Simulation summary

Formula & System & Theory & Remark & ¹⁷O C_Q [MHz] \\
\hline
amorphous InGaZnO₄ cooled from the melt at 270 K/ps & O atom (bonded to 3 Ga at 1.83 to 1.89 Å), melt-quench model no. 5, without defects & HSE06 on r²SCAN geometries & such values missed their lab check; a learned potential made the glass & 5.72 \\